Simulation summary

Compound & Space group & System & Theory & Result \\
\hline
Rb6SbTe5O11F7 & P-1, No. 2 & - & r2SCAN+rVV10 & formation energy -1.96 eV per atom \\
Ca5Sb3 & P63/mcm & face: (0 0 1) & a learned potential, on slabs that it relaxed and DFT didn't & mean surface energy of the equilibrium shape, from slabs that a learned potential relaxed and DFT didn't 0.72 J/m²; share of the equilibrium shape on its main form of face, from slabs that a learned potential relaxed and DFT didn't 40 %; flatness of the equilibrium shape, from slabs that a learned potential relaxed and DFT didn't 1.42; elongation of the equilibrium shape, from slabs that a learned potential relaxed and DFT didn't 1; sphericity of the equilibrium shape, from slabs that a learned potential relaxed and DFT didn't 0.94; share of the equilibrium shape on {001}, from slabs that a learned potential relaxed and DFT didn't 5 % \\